DFT results

An O atom (bonded to 2 In and 1 Ga; to 2 In, 1 Ga and 1 Zn without the defect; 2.51 Å from the defect) at an O vacancy (charge +2; the missing O was bonded to 4 In; nearest metals In at 2.3 Å, In at 2.5 Å, In at 2.6 Å, Zn at 3.2 Å and In at 3.4 Å) in non-crystalline In–Ga–Zn oxide with [In]:[Ga]:[Zn] = 4:2:3 was studied in r²SCAN (remark: not checked against measurements; a learned potential made the glass; without the cell's charged background, about 0.2 eV higher per unit of positive charge; with the core hole its sign may differ), where its initial-state O 1s binding energy relative to the average for oxygen in the defect-free film equals 0.11 eV and its initial-state O 1s core-level shift (CLS) from the same atom's binding energy in the pristine structure equals -0.11 eV. An O atom (bonded to 2 In and 2 Zn; 2.56 Å from the defect) at interstitial H (charge -1; as a hydroxyl; nearest metals Zn at 2.5 Å, Zn at 2.6 Å, Zn at 2.7 Å, Zn at 2.7 Å and In at 2.9 Å) in amorphous In-Zn oxide (In:Zn = 1:3) was studied in r²SCAN (remark: not checked against measurements; a learned potential made the glass; it may ionize in a larger cell; metals trap two of the electrons, and in HSE06 such forms are almost never as stable as charge +1; includes a lasting rearrangement of the glass; without the cell's charged background, about 0.2 eV higher per unit of positive charge; with the core hole its sign may differ), where its initial-state O 1s binding energy relative to the average for oxygen in the defect-free film equals -0.32 eV and its initial-state O 1s core-level shift (CLS) from the same atom's binding energy in the pristine structure equals -0.03 eV. An O atom (bonded to 1 In, 2 Ga and 1 Zn; 3.80 Å from the defect) at an O vacancy (charge +2; the missing O was bonded to 1 In and 1 Ga; nearest metals In at 2.3 Å, Zn at 2.9 Å, Ga at 3.1 Å, In at 3.2 Å and In at 3.3 Å) in amorphous InGaZnO4 cooled from the melt at 3 K/ps was studied in r²SCAN (remark: not checked against measurements; a learned potential made the glass; includes a lasting rearrangement of the glass; without the cell's charged background, about 0.2 eV higher per unit of positive charge; with the core hole its sign may differ), where its initial-state O 1s binding energy relative to the average for oxygen in the defect-free film equals 0.97 eV and its initial-state O 1s core-level shift (CLS) from the same atom's binding energy in the pristine structure equals 0.21 eV. Within r²SCAN, an O atom (bonded to 1 In and 2 Ga; 3.56 Å from the defect) at an O vacancy (charge +2; the missing O was bonded to 3 Ga; nearest metals Ga at 2.1 Å, Ga at 2.4 Å, Ga at 3.0 Å, Ga at 3.1 Å and Ga at 3.6 Å) in amorphous In-Ga oxide (In:Ga = 1:5) (remark: not checked against measurements; a learned potential made the glass; includes a lasting rearrangement of the glass; without the cell's charged background, about 0.2 eV higher per unit of positive charge; with the core hole its sign may differ) is found to have an initial-state O 1s binding energy relative to the average for oxygen in the defect-free film of 0.15 eV and an initial-state O 1s core-level shift (CLS) from the same atom's binding energy in the pristine structure of -0.01 eV. Within r²SCAN, an O atom (bonded to 3 Ga; 2.68 Å from the defect) at an O vacancy holding one H (charge -1; as H on metal; the missing O was bonded to 2 Ga and 1 Zn; nearest metals Ga at 1.6 Å, Zn at 1.8 Å, Ga at 3.1 Å, Zn at 3.4 Å and Ga at 3.5 Å) in a-Ga-Zn-O (cation ratio Ga:Zn = 2:1) (remark: not checked against measurements; a learned potential made the glass; metals trap two of the electrons; without the cell's charged background, about 0.2 eV higher per unit of positive charge; with the core hole its sign may differ) is found to have an initial-state O 1s binding energy relative to the average for oxygen in the defect-free film of 0.15 eV and an initial-state O 1s core-level shift (CLS) from the same atom's binding energy in the pristine structure of 0.15 eV. An O atom (bonded to 1 In and 3 Zn; 3.93 Å from the defect) at interstitial H (charge -1; as a hydroxyl; nearest metals Zn at 2.5 Å, Zn at 2.5 Å, In at 2.6 Å, In at 2.9 Å and In at 3.1 Å) in a-In-Zn-O (cation ratio In:Zn = 1:1) was studied in r²SCAN (remark: not checked against measurements; a learned potential made the glass; it may ionize in a larger cell; metals trap two of the electrons, and in HSE06 such forms are almost never as stable as charge +1; includes a lasting rearrangement of the glass; without the cell's charged background, about 0.2 eV higher per unit of positive charge; with the core hole its sign may differ), where its initial-state O 1s binding energy relative to the average for oxygen in the defect-free film equals -0.11 eV and its initial-state O 1s core-level shift (CLS) from the same atom's binding energy in the pristine structure equals -0.02 eV. An O atom (bonded to 2 In and 2 Zn; 3.08 Å from the defect) at an O vacancy (charge 0; the missing O was bonded to 3 In; nearest metals In at 1.6 Å, In at 2.0 Å, In at 2.1 Å, Zn at 3.6 Å and Zn at 3.6 Å) in a-In-Zn-O (cation ratio In:Zn = 2:1) was studied in r²SCAN (remark: not checked against measurements; a learned potential made the glass; with the core hole its sign may differ), where its initial-state O 1s binding energy relative to the average for oxygen in the defect-free film equals 0.37 eV and its initial-state O 1s core-level shift (CLS) from the same atom's binding energy in the pristine structure equals -0.02 eV. Within r²SCAN, an O atom (bonded to 1 In, 1 Ga and 2 Zn; to 1 In and 3 Zn without the defect; 2.64 Å from the defect) at an O vacancy holding one H (charge -1; as H on metal; the missing O was bonded to 1 In, 1 Ga and 2 Zn; nearest metals Ga at 1.5 Å, Zn at 1.9 Å, In at 2.0 Å, Zn at 2.7 Å and Zn at 2.8 Å) in non-crystalline In–Ga–Zn oxide with [In]:[Ga]:[Zn] = 5:1:6 (remark: not checked against measurements; a learned potential made the glass; it may ionize in a larger cell; metals trap two of the electrons, and in HSE06 such forms are almost never as stable as charge +1; without the cell's charged background, about 0.2 eV higher per unit of positive charge; with the core hole its sign may differ) is found to have an initial-state O 1s binding energy relative to the average for oxygen in the defect-free film of -0.60 eV and an initial-state O 1s core-level shift (CLS) from the same atom's binding energy in the pristine structure of -0.58 eV. An O atom (bonded to 1 In and 2 Ga; 2.80 Å from the defect) at an O vacancy (charge +2; the missing O was bonded to 3 In and 1 Ga; nearest metals In at 2.3 Å, Ga at 2.4 Å, In at 2.5 Å, In at 3.2 Å and Ga at 3.5 Å) in a-In-Ga-O (cation ratio In:Ga = 2:1) was studied in r²SCAN (remark: not checked against measurements; a learned potential made the glass; without the cell's charged background, about 0.2 eV higher per unit of positive charge; with the core hole its sign may differ), where its initial-state O 1s binding energy relative to the average for oxygen in the defect-free film equals -0.03 eV and its initial-state O 1s core-level shift (CLS) from the same atom's binding energy in the pristine structure equals 0.24 eV. An O atom (bonded to 3 Ga; 3.74 Å from the defect) at an O vacancy (charge 0; the missing O was bonded to 3 Ga; nearest metals Ga at 1.6 Å, Ga at 1.8 Å, Ga at 2.1 Å, Ga at 3.1 Å and Ga at 3.3 Å) in am-Ga2O3 was studied in r²SCAN (remark: not checked against measurements; a learned potential made the glass; with the core hole its sign may differ), where its initial-state O 1s binding energy relative to the average for oxygen in the defect-free film equals 0.14 eV and its initial-state O 1s core-level shift (CLS) from the same atom's binding energy in the pristine structure equals -0.03 eV. Within r²SCAN, an O atom (bonded to 2 In and 1 Ga; 2.58 Å from the defect) at an O vacancy holding two H (charge 0; as two H on metals; the missing O was bonded to 3 In and 1 Ga; nearest metals Ga at 2.1 Å, In at 2.2 Å, In at 2.2 Å, In at 2.3 Å and In at 3.6 Å) in a-In-Ga-O (cation ratio In:Ga = 3:1) (remark: not checked against measurements; a learned potential made the glass; with the core hole its sign may differ) is found to have an initial-state O 1s binding energy relative to the average for oxygen in the defect-free film of -0.40 eV and an initial-state O 1s core-level shift (CLS) from the same atom's binding energy in the pristine structure of 0.05 eV. An O atom (bonded to 1 In, 2 Ga and 1 Zn; 3.91 Å from the defect) at interstitial H (charge +1; as a hydroxyl; nearest metals Ga at 2.2 Å, Zn at 2.3 Å, Zn at 2.3 Å, Zn at 2.7 Å and Zn at 2.8 Å) in non-crystalline In–Ga–Zn oxide with [In]:[Ga]:[Zn] = 1:3:6 was studied in r²SCAN (remark: not checked against measurements; a learned potential made the glass; includes a lasting rearrangement of the glass; without the cell's charged background, about 0.2 eV higher per unit of positive charge; with the core hole its sign may differ), where its initial-state O 1s binding energy relative to the average for oxygen in the defect-free film equals -0.10 eV and its initial-state O 1s core-level shift (CLS) from the same atom's binding energy in the pristine structure equals -0.08 eV. An O atom (neighbours Ga at 1.81 Å (which has 4 O), Ga at 1.86 Å (4 O), In at 2.21 Å (4 O); 2.58 Å from the defect) at an O vacancy holding two H (charge 0; as two H on metals; the missing O was bonded to 1 In, 1 Ga and 1 Zn; nearest metals Zn at 1.8 Å, Ga at 2.1 Å, In at 2.6 Å, Ga at 3.1 Å and Ga at 3.2 Å) in non-crystalline In–Ga–Zn oxide with [In]:[Ga]:[Zn] = 1:2:1 was studied in r²SCAN (remark: not checked against measurements; a learned potential made the glass; with the core hole its sign may differ), where its initial-state O 1s binding energy relative to the average for oxygen in the defect-free film equals -0.04 eV and its initial-state O 1s core-level shift (CLS) from the same atom's binding energy in the pristine structure equals -0.65 eV. Within r²SCAN, an O atom (bonded to 3 Ga; 3.54 Å from the defect) at an O vacancy (charge +2; the missing O was bonded to 2 Ga and 1 Zn; nearest metals Zn at 2.1 Å, Ga at 2.1 Å, Ga at 2.5 Å, Ga at 3.1 Å and Ga at 3.7 Å) in amorphous Ga-Zn oxide (Ga:Zn = 1:1) (remark: not checked against measurements; a learned potential made the glass; includes a lasting rearrangement of the glass; without the cell's charged background, about 0.2 eV higher per unit of positive charge; with the core hole its sign may differ) is found to have an initial-state O 1s binding energy relative to the average for oxygen in the defect-free film of -0.10 eV and an initial-state O 1s core-level shift (CLS) from the same atom's binding energy in the pristine structure of -0.19 eV. Within r²SCAN, an O atom (bonded to 4 Zn; 3.72 Å from the defect) at interstitial H (charge -1; as a hydroxyl; nearest metals Zn at 2.4 Å, Zn at 2.4 Å, Ga at 2.5 Å, Zn at 2.9 Å and Zn at 3.1 Å) in a-Ga-Zn-O (cation ratio Ga:Zn = 1:2) (remark: not checked against measurements; a learned potential made the glass; metals trap two of the electrons, and in HSE06 such forms are almost never as stable as charge +1; includes a lasting rearrangement of the glass; without the cell's charged background, about 0.2 eV higher per unit of positive charge; with the core hole its sign may differ) is found to have an initial-state O 1s binding energy relative to the average for oxygen in the defect-free film of -0.45 eV and an initial-state O 1s core-level shift (CLS) from the same atom's binding energy in the pristine structure of -0.02 eV. Within r²SCAN, an O atom (bonded to 2 Ga and 1 Zn; 2.70 Å from the defect) at interstitial H (charge -1; as a hydroxyl; nearest metals Zn at 2.5 Å, Ga at 2.5 Å, Ga at 2.6 Å, Ga at 2.6 Å and Ga at 2.8 Å) in a-Ga-Zn-O (cation ratio Ga:Zn = 5:1) (remark: not checked against measurements; a learned potential made the glass; metals trap two of the electrons; without the cell's charged background, about 0.2 eV higher per unit of positive charge; with the core hole its sign may differ) is found to have an initial-state O 1s binding energy relative to the average for oxygen in the defect-free film of -0.21 eV and an initial-state O 1s core-level shift (CLS) from the same atom's binding energy in the pristine structure of -0.26 eV.